Within r²SCAN with HSE06's shift, a-ZnO–In2O3–SnO2–Ga2O3 (40.3 mol% ZnO, 15.6 mol% In2O3, 29.9 mol% SnO2, 14.3 mol% Ga2O3) (remark: a learned potential made the glass) is found to have an index of refraction (n) for 633 nm light of 2.056.

Within r²SCAN with HSE06's shift, a-Ga2O3–SnO2–ZnO (56.2 mol% Ga2O3, 28.1 mol% SnO2, 15.6 mol% ZnO) (remark: a learned potential made the glass) is found to have an index of refraction (n) for 633 nm light of 1.941.

Within r²SCAN with HSE06's shift, a-Si52C26N22 (density 2.843 g/cm³) (remark: a learned potential made the glass; this method failed a lab check: refractive index) is found to have an index of refraction (n) for 633 nm light of 2.775.

Within r²SCAN with HSE06's shift, amorphous Sn37In32Zn31 oxide (remark: a learned potential made the glass) is found to have an index of refraction (n) for 633 nm light of 2.106.

Within r²SCAN with HSE06's shift, a-SnO2-In2O3-ZnO (molar ratio 55.6:23.5:21) (remark: a learned potential made the glass) is found to have an index of refraction (n) for 633 nm light of 2.093.

Within r²SCAN with HSE06's shift, a-In2O3-ZnO (molar ratio 38.9:61.1) (remark: a learned potential made the glass) is found to have an index of refraction (n) for 633 nm light of 2.162.

Within r²SCAN with HSE06's shift, a-In2O3–SnO2–Al2O3 (44.5 mol% In2O3, 43.8 mol% SnO2, 11.7 mol% Al2O3) (remark: a learned potential made the glass) is found to have an index of refraction (n) for 633 nm light of 2.050.

Within r²SCAN with HSE06's shift, a-ZnO–SnO2–Al2O3 (67.8 mol% ZnO, 23 mol% SnO2, 9.3 mol% Al2O3) (remark: a learned potential made the glass) is found to have an index of refraction (n) for 633 nm light of 1.958.

amorphous Sn46Zn23Zr19In12 oxide was studied in r²SCAN with HSE06's shift (remark: a learned potential made the glass), where its index of refraction (n) for 633 nm light equals 2.071.

Within r²SCAN with HSE06's shift, a-Al2O3–Ga2O3–ZnO–MgO (30.8 mol% Al2O3, 23.1 mol% Ga2O3, 30.8 mol% ZnO, 15.4 mol% MgO) (remark: a learned potential made the glass) is found to have an index of refraction (n) for 633 nm light of 1.773.

Within r²SCAN with HSE06's shift, amorphous Al55La23Mg22 oxynitride with 7% N (remark: a learned potential made the glass) is found to have an index of refraction (n) for 633 nm light of 1.816.

Within r²SCAN with HSE06's shift, a-SiO2–La2O3 (93.6 mol% SiO2, 6.4 mol% La2O3) (remark: a learned potential made the glass) is found to have an index of refraction (n) for 633 nm light of 1.551.